Task: estimate the r²SCAN+D3(BJ) result for the Va_Zr[0] defect in SrBi2ZrO6 (R3, rhombohedral) (40-atom simulation cell, with respect to the elemental phases).
Answer: ΔEf 12.29 eV

Q: What does HSE06 hybrid DFT give for the (010) surface of Sc4GaN5 (Immm) (8.9 Å film)?
A: The theoretical band gap is 1.66 eV.

Task: estimate the HSE06 hybrid DFT result for an atomically thin sheet of TlAsS2 (P-1, triclinic) (2 ML).
Answer: VBM depth below vacuum 5.29 eV

Q: What does DFT (PBEsol) give for Ba2SeS3 (P1, triclinic)?
A: The bulk modulus B0 is 39 GPa.